Calculated properties

Formula & System & Theory & Remark & Result \\
\hline
O-site vacancy in an amorphous InGaZnO4 model cooled at 270 K/ps & simulation cell of 168 atoms, sample ID 1 & HSE06 (relaxed in HSE06) & a learned potential made the glass; not checked against measurements; the RPA puts such levels lower in energy; corrected for the glass's own relaxation & thermodynamic (+2/0) level measured downwards from the conduction band minimum, with the site optimized separately for each charge state -0.17 eV \\
(O2)_i in amorphous In–Ga–Zn–O (In:Ga:Zn = 3:2:1) & site bordering a void, molecular O2 with S = 1 for q = 0, O–In bond length 2.50 Å, other O without metal bonds & DFT-HSE06 & a learned potential made the glass; not checked against measurements, and a related check on crystals missed; one site in one model & (2−/0) level's depth below the conduction band minimum 0.77 eV; (−/0) level's depth below the conduction band minimum 1.11 eV; (2−/−) level's depth below the conduction band minimum 0.44 eV \\